DFT results

| Crystal | System | Functional | Minimum adsorbate–surface C–Ir distance [Å] | Minimum adsorbate–surface O–Ir distance [Å] | r(C–H) within the adsorbate [Å] | r(C–O) within the adsorbate [Å] | r(O–H) within the adsorbate [Å] |
|---|---|---|---|---|---|---|---|
| CH2OH adsorbed on Ir(211) precovered with 1.6 hfac per nm² | 1.82 nm² cell, hfac: hexafluoroacetylacetonate | rev-vdW-DF2 | 2.06 | 2.19 | 1.10 | 1.49 | 0.98 |